Calculated properties

Nb8TaAl3Mo4 (Pm-3m, No. 221); GGA-PBEsol (remark: doubtful); mixing energy relative to Nb2AlMo and Nb2TaMo in the Fm-3m structure -25.77 meV per atom
ordered Sn0.5Ge6.5C (Cm, No. 8), neutral missing Ge atom (VGe) (site 13 of 13), 48-site supercell; rev-vdW-DF2 (remark: doubtful: a label or description may not fit the structure that was computed); density of states N(E) averaged over approximately EF ± 0.4 eV 0.184 states/eV per atom